Calculated properties

| Crystal | System | Method | Remark | Result |
|---|---|---|---|---|
| reaction (CH3)2NNH2* → N(CH3)2* + NH2* on Ru(0001) precovered with 1.3 PhEt per nm² | 1.59 nm² cell, PhEt: ethylbenzene | RPBE//rev-vdW-DF2 | - | E_TS − E_IS, with the adsorbed reactant as initial state 0.51 eV |
| reaction Rh(Cp)* → Rh(cyclo[CCHCHCHCH])* + H* on Rh(100) | - | r2SCAN+rVV10//rev-vdW-DF2 | the same calculation in rev-vdW-DF2 missed its lab check | E_TS − E_IS, with the adsorbed reactant as initial state 0.69 eV |
| surface reaction H2O_ads → OH_ads + H_ads on Ir(111) with 7.8 × 10¹⁴ cm⁻² of preadsorbed Cl | simulation cell of 1.03 nm² in the surface plane | RPBE//rev-vdW-DF2 | the layer rearranges into a higher form than its reference, and a lower one may exist; the search may have missed a lower arrangement of the layer | E_TS − E_IS, with the adsorbed reactant as initial state 1.62 eV; reverse E_a relative to isolated adsorbed products 0.41 eV; E_TS − E(gas-phase reactant) 1.42 eV; transition-state energy relative to that on the clean surface, both referenced to the gas phase 0.63 eV |
| surface reaction MoO2Cl2_ads → MoOCl2_ads + O_ads on Mo(110) with 14.3 × 10¹⁴ cm⁻² of preadsorbed Al | simulation cell of 1.12 nm² in the surface plane | RPBE//rev-vdW-DF2 | it may split as it lands | E_TS − E_IS, with the adsorbed reactant as initial state 0.50 eV |